Relaxed structures from a DFT study of Ti substituting for Ni at the Σ3 (111)[1-10] symmetric tilt grain boundary in CsCl-type NiAl

They can include metastable forms and reference structures, such as a clean host or a free molecule. Learned potentials proposed many of the starting structures, and made any amorphous part.

A bicrystal and its third vector (Al64Ni63Ti), relaxed in r2SCAN:
128
Lattice="8.0999 0 0 4.05 7.0148 0 -0.0001 0 27.1992" pbc="T T T"
Al 1.017 0.588 0.002
Al 5.067 0.592 -0.001
Al 3.045 4.093 -0.001
Al 7.089 4.093 -0.001
Ni 5.067 2.926 1.192
Ni 9.117 2.922 1.18
Ni 7.089 6.435 1.18
Ni 11.146 6.435 1.18
Al 9.117 5.264 1.726
Al 3.043 1.758 1.76
Al 7.091 1.757 1.76
Al 5.067 5.263 1.76
Ni 1.017 0.588 2.577
Ni 5.067 0.579 2.581
Ni 3.035 4.099 2.581
Ni 7.099 4.099 2.581
Al 5.067 2.926 3.529
Al 9.117 2.919 3.524
Al 7.086 6.437 3.524
Al 11.149 6.437 3.524
Ni 9.117 5.264 4.243
Ni 3.036 1.753 4.291
Ni 7.098 1.753 4.291
Ni 5.067 5.271 4.292
Al 1.017 0.588 5.129
Al 5.067 0.591 5.104
Al 3.045 4.094 5.104
Al 7.09 4.094 5.104
Ni 5.067 2.926 5.984
Ni 9.117 2.919 5.975
Ni 7.086 6.437 5.975
Ni 11.148 6.437 5.975
Al 9.117 5.264 6.726
Al 3.036 1.753 6.788
Al 7.098 1.753 6.788
Al 5.067 5.271 6.788
Ni 5.067 0.564 7.559
Ni 3.021 4.107 7.559
Ni 7.113 4.107 7.559
Ni 1.017 0.588 7.667
Al 5.067 2.926 8.38
Al 9.117 2.908 8.46
Al 7.076 6.443 8.46
Al 11.158 6.443 8.46
Ni 9.117 5.264 9.152
Ni 3.068 1.772 9.33
Ni 7.067 1.772 9.33
Ni 5.067 5.235 9.33
Al 5.067 0.477 10.013
Al 2.947 4.151 10.013
Al 7.188 4.151 10.013
Al 1.017 0.588 10.105
Ti 5.068 2.926 11.044
Ni 9.117 2.917 11.047
Ni 7.084 6.438 11.047
Ni 11.151 6.438 11.047
Al 9.117 5.265 11.821
Al 2.949 1.703 11.939
Al 7.186 1.703 11.939
Al 5.067 5.373 11.939
Ni 5.068 0.645 12.382
Ni 3.092 4.067 12.382
Ni 7.043 4.067 12.382
Ni 1.018 0.588 12.494
Al 9.118 2.98 13.643
Al 7.139 6.407 13.643
Al 11.096 6.407 13.643
Al 5.068 2.926 13.727
Ni 1.018 0.588 14.809
Ni 5.068 0.578 14.799
Ni 3.034 4.101 14.799
Ni 7.102 4.101 14.799
Al 3.037 1.754 15.417
Al 7.099 1.754 15.417
Al 5.068 5.272 15.417
Al 9.118 5.264 15.415
Ni 5.068 2.926 16.217
Ni 9.118 2.929 16.222
Ni 7.095 6.432 16.222
Ni 11.14 6.432 16.222
Al 1.017 0.588 17.163
Al 5.067 0.589 17.156
Al 3.043 4.095 17.157
Al 7.092 4.095 17.156
Ni 3.042 1.757 17.932
Ni 7.092 1.757 17.932
Ni 5.067 5.264 17.932
Ni 9.117 5.264 17.943
Al 5.067 2.926 18.751
Al 9.117 2.923 18.751
Al 7.09 6.435 18.751
Al 11.145 6.435 18.751
Ni 1.017 0.588 19.62
Ni 5.067 0.583 19.614
Ni 3.038 4.098 19.614
Ni 7.097 4.098 19.614
Al 3.044 1.758 20.42
Al 7.091 1.758 20.42
Al 5.067 5.263 20.42
Al 9.117 5.264 20.427
Ni 5.067 2.926 21.22
Ni 9.117 2.925 21.223
Ni 7.091 6.434 21.224
Ni 11.144 6.434 21.224
Al 1.017 0.588 22.089
Al 5.067 0.588 22.089
Al 3.043 4.095 22.089
Al 7.092 4.095 22.089
Ni 3.041 1.756 22.912
Ni 7.094 1.756 22.912
Ni 5.067 5.266 22.912
Ni 9.117 5.264 22.914
Al 5.067 2.926 23.675
Al 9.117 2.927 23.676
Al 7.093 6.433 23.676
Al 11.142 6.433 23.676
Ni 1.017 0.588 24.622
Ni 5.067 0.588 24.621
Ni 3.043 4.095 24.621
Ni 7.091 4.095 24.621
Al 3.042 1.757 25.441
Al 7.092 1.757 25.441
Al 5.067 5.264 25.441
Al 9.117 5.264 25.441
Ni 5.067 2.926 26.022
Ni 9.117 2.927 26.018
Ni 7.093 6.433 26.018
Ni 11.142 6.433 26.018

A bicrystal and its third vector (Al16Ni15Ti), relaxed in r2SCAN:
32
Lattice="4.05 0 0 2.025 3.5074 0 0.0003 0.0001 27.5491" pbc="T T T"
Ni 5.065 2.927 1.14
Al 3.04 1.758 1.708
Ni 1.016 0.589 2.547
Al 5.066 2.927 3.485
Ni 3.041 1.758 4.228
Al 1.016 0.589 5.065
Ni 5.066 2.927 5.947
Al 3.041 1.758 6.729
Ni 1.016 0.589 7.526
Al 5.066 2.928 8.437
Ni 3.041 1.758 9.226
Al 1.016 0.589 9.947
Ti 5.066 2.928 11.3
Ni 1.016 0.59 12.455
Al 3.041 1.759 12.787
Al 5.066 2.928 14.091
Ni 1.016 0.589 14.961
Al 3.041 1.758 15.787
Ni 5.066 2.927 16.539
Al 1.016 0.589 17.413
Ni 3.04 1.758 18.258
Al 5.065 2.927 19.045
Ni 1.015 0.589 19.899
Al 3.04 1.758 20.731
Ni 5.065 2.927 21.52
Al 1.015 0.589 22.386
Ni 3.039 1.758 23.22
Al 5.064 2.927 23.975
Ni 1.014 0.589 24.919
Al 3.039 1.758 25.745
Ni 5.064 2.927 26.32
Al 1.015 0.589 27.505
